According to r2SCAN, Cr$_4$ZnC$_2$P (space group P$\bar{6}$m2, hexagonal) has an elastic tensor component C$_{11}$ of 205 GPa, an elastic tensor component C$_{12}$ of 109 GPa, an elastic tensor component C$_{13}$ of 62.8 GPa, an elastic tensor component C$_{33}$ of 220 GPa and an elastic tensor component C$_{44}$ of 96.4 GPa.